First-principles data

hexagonal ruthenium metal [P6_3/mmc], substitutional-interstitial W-N pair (W on the Ru site), supercell with 96 lattice sites | DFT-r2SCAN (remark: not checked against measurements) | binding energy Eb in the most energetically favorable arrangement identified (positive values indicate attraction) 0.338 eV